crystal & symmetry & case & functional & remark & result \\
\hline
SrCa2Zn2Si2(11-20) surface & R-3m, #166 & 6.3 Å film & HSE12s & - & average DOS within approximately ±0.2 eV of the Fermi level 0.460 states/eV per atom \\
Ag2CuSbTe4(100) surface & I-42m, #121 & 9.3 Å film & DFT (PBEsol) & - & average DOS within approximately ±0.2 eV of the Fermi level 0.661 states/eV per atom \\
CaTi2Ir3(101) surface & P4/mmm, #123 & 8.7 Å film & r2SCAN+SOC & - & average DOS within approximately ±0.2 eV of the Fermi level 0.523 states/eV per atom \\
ordered Ca2AgIn0.5Ga0.5(11-20) surface & R-3m, #166 & 7.8 Å film & DFT (PBEsol) & - & average DOS within approximately ±0.2 eV of the Fermi level 0.768 states/eV per atom \\
InSn3Bi(010) surface & P21/m, #11 & 8.0 Å film & PBEsol+D3(BJ) & doubtful: the cells may differ in a second way, such as a distortion that only some of them made, so their differences needn't come from the stated change & average DOS within approximately ±0.2 eV of the Fermi level 0.390 states/eV per atom \\
Sc4C2F & R-3m & (11-20) surface, 8.2 Å film & HISS & - & average DOS within approximately ±0.2 eV of the Fermi level 0.464 states/eV per atom \\
V5W4Ru & P4/mmm, #123 & - & r2SCAN meta-GGA & - & average DOS within approximately ±0.2 eV of the Fermi level 0.548 states/eV per atom \\
ScHfAg & - & (001)-oriented film, about 12 Å thick ({001} on the underlying tetragonal axes), with Y for the outermost Sc & HSE06 hybrid DFT & - & average DOS within approximately ±0.2 eV of the Fermi level 1.055 states/eV per atom \\
ZrCu2Zn(110) surface & Fm-3m, #225 & 6.5 Å film & HSE12s & - & average DOS within approximately ±0.2 eV of the Fermi level 0.577 states/eV per atom \\
GdPdSb & - & (10-10) film, about 8 Å thick, with Pt for the outermost Pd & HSE06 hybrid DFT & - & average DOS within approximately ±0.2 eV of the Fermi level 0.263 states/eV per atom; electron spin polarization in an energy window around E_F 37.19 %; largest local spin magnetic moment μ_spin 7.199 Bohr magnetons \\
In6Al7(10-11) surface & R-3m, #166 & 9.5 Å film & HISS & - & average DOS within approximately ±0.2 eV of the Fermi level 0.358 states/eV per atom \\
PtNi2(100) surface & C2/m, #12 & 15.4 Å film & N12 & - & average DOS within approximately ±0.2 eV of the Fermi level 1.624 states/eV per atom; electron spin polarization in an energy window around E_F -64.21 %; largest local spin magnetic moment μ_spin 0.754 Bohr magnetons \\
TaSn2(101) surface & I4/mcm, #140 & 4.3 Å film & DFT (PBEsol) & doubtful: the cells may differ in a second way, such as a distortion that only some of them made, so their differences needn't come from the stated change & average DOS within approximately ±0.2 eV of the Fermi level 0.786 states/eV per atom \\
CaAu2AgAl2 & P-3m1, #164 & - & r2SCAN+SOC & - & average DOS within approximately ±0.2 eV of the Fermi level 0.349 states/eV per atom \\
SrRhAs & P63/mmc & (11-20) surface, 6.2 Å film & DFT-LDA & - & average DOS within approximately ±0.2 eV of the Fermi level 0.651 states/eV per atom \\
Nb4GaGe & P4/mcc & (101) surface, 6.0 Å film & r2SCAN+SOC & - & average DOS within approximately ±0.2 eV of the Fermi level 0.777 states/eV per atom \\